Simulation summary

LAK on r²SCAN geometries run on amorphous indium-zinc oxide (1:2 In:Zn), 84 O atoms, defect-free, quenched sample 5 (remark: such values missed their lab check; a learned potential made the glass) finished: site-averaged absolute value of C_Q for ¹⁷O (all O sites) = 2.40 MHz, average absolute ¹⁷O NQCC (C_Q) across the 9 sites bonded to 3 metal cations = 3.82 MHz, average absolute ¹⁷O NQCC (C_Q) across the 73 sites bonded to 4 metal cations = 2.25 MHz